TiH2Se2 [C2/m, no. 12] by r2SCAN+rVV10 => DOS at E_F 0.13 per eV per atom
Y3FeSn3 [C2/m, no. 12] by DFT-r2SCAN => DOS at E_F 0.45 per eV per atom
Ti4WCo5 [P4/mmm, no. 123] by DFT-r2SCAN => DOS at E_F 0.54 per eV per atom
Hf2Pd3Au4 [C2/m, no. 12] by DFT-r2SCAN => DOS at E_F 0.29 per eV per atom
BaSr2AlO [P4/mmm, no. 123] by r2SCAN+rVV10 => DOS at E_F 0.46 per eV per atom
SrLaIn2 [Pmmm, no. 47] by DFT-r2SCAN => DOS at E_F 0.47 per eV per atom
Y8AsP3S4 [R-3m, no. 166] by DFT-r2SCAN => DOS at E_F 0.32 per eV per atom
Ag3Au4Sn2 [P-1, no. 2] by DFT-r2SCAN => DOS at E_F 0.23 per eV per atom
La3Zn4Sn4 [C2/m, no. 12] by DFT-r2SCAN => DOS at E_F 0.31 per eV per atom
Cr3Ru [P4/mmm, no. 123] by DFT-r2SCAN => DOS at E_F 0.89 per eV per atom
YRhBi [Pnma, no. 62] by DFT-r2SCAN => DOS at E_F 0.49 per eV per atom
TlCu2Se2 [I4/mmm, no. 139] by DFT-r2SCAN => DOS at E_F 0.44 per eV per atom
La3ScSb2 [Immm, no. 71] by r2SCAN+rVV10 => DOS at E_F 0.87 per eV per atom
Y3Cu2In9 [Immm, no. 71] by DFT-r2SCAN => DOS at E_F 0.37 per eV per atom
Zr4Re2N [Fd-3m, no. 227] by DFT-r2SCAN => DOS at E_F 0.62 per eV per atom
Sr5Ag2Sn [I4/mcm, no. 140] by DFT-r2SCAN => DOS at E_F 0.50 per eV per atom